Simulation summary

gas-phase reaction BH2(OSiMe3) → BH + SiMe3(OH) | ωB97M-V//PBE0-D3(BJ) (remark: not checked against measurements; the saddle lies below the separated products) | one-step activation enthalpy at 298 K: 452.5 kJ/mol | Gibbs free energy of activation at 298 K and 1 bar (one step): 449 kJ/mol | Gibbs free energy of activation at 500 K and 1 bar (one step): 446 kJ/mol | Gibbs free energy of activation at 700 K and 1 bar (one step): 443 kJ/mol
gas-phase reaction GeCp2 + H2O → GeCp(OH) + CpH | PBE0-D3(BJ) (remark: not checked against measurements; the barrier from the reactants' complex may be much higher) | enthalpy of activation, ΔH‡, at T = 298 K for a single step, with separated reactants as the zero of enthalpy: 42.2 kJ/mol | activation entropy at 298 K and 1 bar for a single step, relative to separated reactants: -162 J/(mol K)
gas-phase ligand exchange Ni(CH2CHCH2)Cp + SiH3N(CH3)2 → Ni(N(CH3)2)Cp + SiH3CH2CHCH2 | r2SCAN-D4//ωB97X-D3(BJ) (remark: not checked against measurements) | enthalpy of activation at 298 K (triplet pathway, from separated reactants): 137.7 kJ/mol
gas-phase reaction Al(N(CH3)2)Br2 → AlHBr2 + CH3NCH2 | r2SCAN+rVV10//PBE0-D3(BJ) (remark: the same calculation in ωB97M-V missed its lab check on main-group barriers; the saddle lies below the separated products) | ΔH‡(298 K), single step: 147.5 kJ/mol
gas-phase reaction GeH3(nPr) → GeH4 + propene | ωB97M-V in PySCF (remark: not checked against measurements) | one-step activation enthalpy at 298 K: 333.7 kJ/mol
gas-phase reaction Hf(CH3O)(MeCp)2(CH3) + C6H5OH → Hf(OC6H5)(CH3O)(MeCp)(CH3) + MeCpH, second reactant: a molecular model of a phenolic hydroxyl; surface modeled: an oxidised carbon mask, or a resist; MeCpH: 1-methylcyclopentadiene | PBE0-D3(BJ)//ωB97X-D3(BJ) (remark: not checked against measurements; part of the path wasn't followed, so the barrier may be higher) | Δ‡H at 298 K (singlet PES, referenced to separated reactants): 44.6 kJ/mol
gas-phase reaction GeH3(vinyl) → GeH2 + C2H4 | ωB97M-V//PBE0-D3(BJ) (remark: not checked against measurements) | one-step activation enthalpy at 298 K: 239.0 kJ/mol | Gibbs free energy of activation at 298 K and 1 bar (one step): 238 kJ/mol | Gibbs free energy of activation at 500 K and 1 bar (one step): 236 kJ/mol | Gibbs free energy of activation at 700 K and 1 bar (one step): 236 kJ/mol
protolytic elimination of CH4 from AlH(CH3)2 + HI to form AlH(CH3)I in the gas phase | CCSD(T)//ωB97X-D3(BJ) (remark: the same calculation in ωB97M-V missed its lab check on activation energies; its basis overbinds saddles with such heavy atoms, so the barrier is probably too low) | Δ‡H at 298 K (singlet PES, referenced to separated reactants): 6.9 kJ/mol
gas-phase reaction SiMe3(NHSiMe3) + H2O → SiMe3(OH) + SiMe3(NH2) | CCSD(T)//PBE0-D3(BJ) (remark: not checked against measurements; the barrier from the reactants' complex may be much higher) | enthalpy of activation, ΔH‡, at T = 298 K for a single step, with separated reactants as the zero of enthalpy: 115.8 kJ/mol
gas-phase reaction MoO2Br2 + SiH(NH2)3 → MoH(O)2Br + SiBr(NH2)3, second reactant: a molecular model of a hydride on nitride; surface modeled: silicon nitride | ωB97M-V//ωB97X-D3(BJ) (ωB97X-V for some structures) (remark: not checked against measurements; another of the model's groups binds in the highest saddle, which may lie too low) | Δ‡H at 298 K (singlet PES, referenced to separated reactants): 19.9 kJ/mol
gas-phase reaction Ag(OEt) → Ag(OH) + C2H4 | PBE0-D3(BJ)//ωB97M-V (remark: not checked against measurements) | one-step activation enthalpy at 298 K: 184.5 kJ/mol
the gas-phase reaction SiH2(NEt2)2 + NH3 → SiH2(NH2)(NEt2) + HNEt2 | PBE0-D3(BJ) (remark: not checked against measurements; the barrier from the reactants' complex may be much higher) | enthalpy of activation, ΔH‡, at T = 298 K for a single step, with separated reactants as the zero of enthalpy: 99.2 kJ/mol | activation entropy at 298 K and 1 bar for a single step, relative to separated reactants: -171 J/(mol K)